DFT results

Crystal & System & Theory & Remark & Intensity-weighted centroid of the harmonic frequencies [1/cm] \\
\hline
TMS-functionalized SiO₂(101) (α-cristobalite, 2.4 OTMS and 2.4 OH per nm²) & band of the rock of CH3 bonded to Si (mixed with the antisymmetric Si-C stretch of CH3 bonded to Si; skeletal bend at Si bonded to three C and O; the 2nd highest in wavenumber of 3 such; 8 modes per cell), lateral cell size 1.6 nm² & rev-vdW-DF2 & such values missed their lab check in r2SCAN+rVV10; one of several forms of this termination & 748 \\